First-principles data

Cd<sub>3</sub>SeTe<sub>2</sub> (I-4m2) was studied in r2SCAN, where its calculated band gap equals 1.0 eV.

Within TM, BaSrCa<sub>2</sub>P<sub>2</sub>O (I4mm) ([001] axis strained uniaxially by +1%) is found to have a volume of 25 Å³ per atom.

LuYRu<sub>2</sub>Si<sub>2</sub> (P4mm) was studied in BEEF-vdW, where its energy of formation equals -0.8 eV per atom.

Within r2SCAN, MgAg<sub>2</sub>GeS<sub>4</sub> (I-4) (remark: doubtful) is found to have a hole mass (harmonic mean over directions) of 0.848 m_e.

Ba<sub>2</sub>MgS<sub>3</sub> (Immm) was studied in SOGGA11, where its volume equals 28 Å³ per atom.

Within HSE06, RhPdCu<sub>6</sub> (P4/mmm) (remark: doubtful) is found to have a density of states within about 0.2 eV of the Fermi level of 0.358 states/eV per atom.

Within SevenNet-0 (machine-learned potential), Al3N2P (P3m1) is found to have a volume of 13 Å³ per atom.

Within PET-OMat-S (machine-learned potential), MnAlSn (Pnma) (under biaxial strain of +0.8% in the (001) plane) (remark: without LO-TO splitting) is found to have a top optical phonon of 354 cm⁻¹.

Within PBEsol, AgNi<sub>2</sub>AlO<sub>4</sub> (I-42m) is found to have a net moment of 0.5 μB per atom.

Within PET-OMat-S (machine-learned potential), ordered PbHf<sub>0.5</sub>Zr<sub>0.5</sub>O<sub>3</sub> (P1) (at p = 3 GPa) (remark: without LO-TO splitting) is found to have a top optical phonon of 773 cm⁻¹.

K2BaMgP2 (P-4m2) was studied in r2SCAN, where its mean electron mass equals 0.21 electron masses.

triclinic RbCdSbBr3Cl3 (P1) (uniaxial strain ε = -0.8% along [100]) was studied in BLYP, where its volume equals 39 Å³ per atom.